DFT results

HSE06 predicts that missing O atom with 2 H atoms added, near the boundary of amorphous HfO₂ on amorphous In₃GaZn₂O₈ (0.0 Å into the amorphous HfO2 from interface 2) (remark: one site in one model; includes a wider rearrangement of the stack; a lower structure may be missing; the passivant doesn't stay bonded at the defect; a nearby site is lower; a lower state of another sort isn't counted; not checked against measurements) has an Eb (positive = bound) vs. 2 isolated interstitial H atoms 5.6 Å into a-HfO₂, EF at the VBM of a-In₃GaZn₂O₈ of -0.70 eV, a dissociation energy into 2 separate interstitial H atoms 5.6 Å into amorphous HfO₂ (positive if bound), Fermi level at midgap in amorphous In₃GaZn₂O₈ of -0.70 eV and a binding energy of 2 H atoms relative to separate interstitials 5.6 Å into amorphous HfO₂ (positive if bound), Fermi level at the amorphous In₃GaZn₂O₈ conduction-band edge of -0.70 eV.